Computed values

compound & case & theory & remark & excess normal force per unit width per face along the 5.01 Å cell edge (positive in tension) [N/m] & surface excess stress per side of the slab, at right angles to the 5.01 Å cell axis (negative if compressive) [N/m] & magnitude of the excess shear stress per face along the 5.01 Å cell edge [N/m] \\
\hline
Pca2_1 HfO2 (001) slab in vacuum (6 cation layers) & [001] polar axis, two-sided HF adsorption, 2 per side per 26 Å² cell, sides defined by the as-cut polarization & r2SCAN+rVV10 & not checked against measurements; the film left that phase as it relaxed, and what it became depends on the search & -6.71 & -6.81 & 0.03 \\